First-principles data

When the (10-12) surface of KAcS2 in P63/mmc is calculated with r2SCAN+rVV10, the surface energy is 0.7 J/m². When the (0001) surface of SrZnSn2O6 in R3 is calculated with r2SCAN, the surface energy is 0.6 J/m². When the (11-20) surface of wurtzite ZnS in P63mc is calculated with r2SCAN, the surface energy is 0.5 J/m². We ran r2SCAN on a (1 0 2)-oriented surface of tetragonal LaAlO in #129 and found that its surface energy is 0.5 J/m². We ran r2SCAN on a (1 0 0)-oriented surface of tetragonal AgAlSi2As4 in #82 and found that its surface energy is 0.7 J/m². When the (041) surface of CdTi2O5 in Cmcm is calculated with r2SCAN, the surface energy is 0.9 J/m². When a (01-12)-oriented surface of trigonal KNa3Li4(O2)4 in #164 is calculated with r2SCAN (remark: may be polar), the surface energy is 0.7 J/m². When the (01-13) surface of NaGa3N3H in P3m1 is calculated with r2SCAN (remark: may be polar), the surface energy is 1.6 J/m². We ran r2SCAN on a (10-10)-oriented surface of hexagonal Sc2GeN in #194 and found that its surface energy is 1.3 J/m². We ran r2SCAN on the (101) surface of CaLaAgSe3 in Pnma (remark: may be polar) and found that its surface energy is 0.7 J/m². When a (0 1 1)-oriented surface of orthorhombic Hg3FeS4 in #25 is calculated with r2SCAN, the surface energy is 0.3 J/m². We ran PBEsol on a (0001)-oriented surface of trigonal Li6Al2Si in #164 and found that its surface energy is 0.7 J/m². As measured, SiO2 (amorphous) has a mean surface energy of 0.26 J/m² (siloxane (Si-O-Si) surface). We ran r2SCAN on the (100) surface of SiO2 in I-42d and found that its surface energy is 1.3 J/m². We ran r2SCAN+rVV10 on a (1 0 1)-oriented surface of monoclinic K2PrSbS4 in #13 and found that its surface energy is 0.4 J/m². When a (1 1 1)-oriented surface of tetragonal perovskite lead(II) titanate is calculated with r2SCAN, the surface energy is 0.9 J/m². When a (1 1 1)-oriented surface of cubic KTaSb2O6 in #205 is calculated with r2SCAN (remark: perhaps lowered by a distortion), the surface energy is 0.6 J/m². When a (1 1 0)-oriented surface of orthorhombic Y2VO5 in #62 is calculated with r2SCAN, the surface energy is 1.0 J/m². We ran r2SCAN on a (0 1 2)-oriented surface of monoclinic LaRhPdSn2 in #11 (remark: perhaps lowered by a distortion) and found that its surface energy is 1.1 J/m². When a (1 1 -1)-oriented surface of monoclinic zirconium tungstate (ZrW2O8) in #15 is calculated with r2SCAN, the surface energy is 0.7 J/m². When a (2 1 1)-oriented surface of cubic ordered Ta0.75Nb0.25 in #223 is calculated with r2SCAN, the surface energy is 2.5 J/m². When a (0 1 0)-oriented surface of orthorhombic HgGa2SiP4 in #31 is calculated with r2SCAN, the surface energy is 0.7 J/m². When the (210) surface of Mo4SiO8 in F-43m is calculated with r2SCAN, the surface energy is 1.1 J/m². When a (0 0 1)-oriented surface of monoclinic V3CrCoB4 in #8 (spin-paired calculation) is calculated with r2SCAN, the surface energy is 3.9 J/m². When a (1 1 1)-oriented surface of tetragonal Cu3AlS4 in #121 is calculated with r2SCAN, the surface energy is 0.7 J/m². When a (10-13)-oriented surface of hexagonal chromium dinitride (CrN2) in #194 (spin-paired calculation) is calculated with r2SCAN, the surface energy is 2.7 J/m². We ran r2SCAN+rVV10 on a (0 1 0)-oriented surface of orthorhombic RbLiHgTe2 in #62 and found that its surface energy is 0.4 J/m². When a (0 0 1)-oriented surface of orthorhombic KSrBi in #62 is calculated with r2SCAN+rVV10, the surface energy is 0.5 J/m². When a (1 1 0)-oriented surface of orthorhombic ZnAlON in #24 is calculated with r2SCAN (remark: may be polar), the surface energy is 2.1 J/m². When a (10-10)-oriented surface of hexagonal BeTaN2 in #186 is calculated with r2SCAN, the surface energy is 1.3 J/m². We ran PBEsol on a (21-31)-oriented surface of rhombohedral Zn3BeB6O13 in #160 and found that its surface energy is 1.2 J/m². When the (311) surface of BiNi2O4 in Fd-3m is calculated with r2SCAN, the surface energy is 0.6 J/m². When a (1 1 0)-oriented surface of cubic Ni3Cu in #221 is calculated with r2SCAN, the surface energy is 2.3 J/m².